Computed values

* Nd5Ir2O12 (space group C2/m): DFT (r2SCAN) density 7.73 g cm⁻³, decomposition energy ΔE_d (compound minus competing phases) -20 meV atom⁻¹
* MgMnF6 (space group R-3): r2SCAN+U density 3.43 g cm⁻³, decomposition energy ΔE_d (compound minus competing phases) -85 meV atom⁻¹; vs experiment: density = 3.39 g/cm³ (LiSbF6 type, X-ray density)
* Cu2HgIn2S5 (space group C2): DFT (r2SCAN) density 5.39 g cm⁻³, decomposition energy ΔE_d (compound minus competing phases) 13 meV atom⁻¹, cohesive energy of the solid 3.33 eV/atom
* CsAgZrTe3 (space group Cmc21): r2SCAN+rVV10 density 5.92 g cm⁻³, decomposition energy ΔE_d (compound minus competing phases) 25 meV atom⁻¹, cohesive energy of the solid 3.86 eV/atom